Simulation summary

compound & symmetry & method & result \\
\hline
eta-Ta2N3 & - & r2SCAN & Fermi-level DOS projected onto Ta 5d orbitals (per eV per Ta atom) 0.42; Fermi-level DOS projected onto N 2p orbitals (per eV per N atom) 0.12 \\
tetragonal Co5Zn2SiB2 & P4/mbm, #127 & r2SCAN & imaginary part of the dielectric constant due to interband transitions at 3 eV 9.4; imaginary part of the dielectric constant due to interband transitions at 5 eV 8.1 \\
monoclinic Ga2TeSeS & Cc, #9 & r2SCAN+rVV10 & occupation n_4s per Ga atom 1.1; occupied Ga 4s band center relative to the valence band maximum -7.10 eV; occupation n_4p per Ga atom 1.8; occupation n_5s per Te atom 1.7; occupied Te 5s band center relative to the valence band maximum -10.68 eV; occupation n_5p per Te atom 4.1 \\
Ta2Ir2InSb & I-42d & r2SCAN & occupation n_5d per Ta atom 3.8; occupied Ta 5d band center relative to the valence band maximum -2.32 eV; occupation n_5d per Ir atom 8.0; occupied Ir 5d band center relative to the valence band maximum -3.24 eV; occupation n_5s per In atom 1.2; occupied In 5s band center relative to the valence band maximum -6.12 eV \\
monoclinic Mn2Ga9 & P2_1/c, #14 & r2SCAN & avg. Bader charge (Mn) 0.28 e; avg. Bader charge (Ga) -0.06 e \\
rhombohedral NiGaS2 & R3m, #160 & r2SCAN & imaginary part of the dielectric constant due to interband transitions at 0.5 eV 44; imaginary part of the dielectric constant due to interband transitions at 0.75 eV 11; imaginary part of the dielectric constant due to interband transitions at 1 eV 7.2; imaginary part of the dielectric constant due to interband transitions at 1.25 eV 2.7; imaginary part of the dielectric constant due to interband transitions at 1.5 eV 4.0; imaginary part of the dielectric constant due to interband transitions at 2 eV 5.4 \\
NaRa2PuO6 & Fm-3m & r2SCAN & computed bandgap 2.21 eV \\
triclinic C7H11N3O2S & P-1, #2 & r2SCAN+rVV10 & bulk/shear modulus ratio 2.20; longitudinal sound velocity v_L 4.09 km/s; shear sound velocity 2.18 km/s; Debye-averaged speed of sound 2.43 km/s; Debye temperature θ_D 350 K; glass limit of κ_lat 1.1 W m-1 K-1 \\
monoclinic Pb6(Te2O6)(TeO3)2Br4 & C2/m, #12 & r2SCAN & hole effective mass at 7° from the normal to the bc plane 2.1 m_e; hole effective mass along b 3.7 m_e; m_h at 7° to [001] 4.8 m_e \\
rhombohedral Sc3Rh4Sn & R-3m, #166 & r2SCAN & avg. Bader charge (Sc) 1.59 e; avg. Bader charge (Rh) -1.27 e; avg. Bader charge (Sn) 0.32 e \\
hexagonal BaSrNi2O6 & P-6m2, #187 & r2SCAN+U & mass per unit volume 5.78 g/cm^3 \\
CuAu-ordered copper indium ditelluride & - & r2SCAN+rVV10 & average atomic basin volume of copper from Bader analysis 17.2 Å3; average atomic basin volume of indium from Bader analysis 24.6 Å3; average atomic basin volume of tellurium from Bader analysis 38.8 Å3 \\
triclinic C2H4LiNaO5 & P-1, #2 & r2SCAN+rVV10 & average atomic basin volume of sodium from Bader analysis 8.2 Å3; average atomic basin volume of lithium from Bader analysis 3.0 Å3; average atomic basin volume of hydrogen from Bader analysis 4.2 Å3; average atomic basin volume of carbon from Bader analysis 6.2 Å3; average atomic basin volume of oxygen from Bader analysis 17.9 Å3 \\
KTlPaCl6 & P-31c & HSE06 & computed bandgap 3.40 eV \\
YAu6Zn6 & Immm & r2SCAN & ħω_p (intraband, unscreened) 5.12 eV; lowest bare plasma energy over all polarisations 4.66 eV; energy of the lowest-lying plasmon 11.18 eV; plasmonic figure of merit −ε′/ε″ at 633 nm 0.79; fraction of incident sunlight absorbed by an opaque specimen 25 %; daylight transmission at 10 nm thickness 23 % \\
Tl5SbS6 & C2/m & r2SCAN+rVV10 & distance to the convex hull 32 meV/atom; E_coh per atom 3.09 eV atom⁻¹; mass per unit volume 7.41 g/cm^3; energy of formation including the spin-orbit interaction -0.287 eV atom⁻¹ \\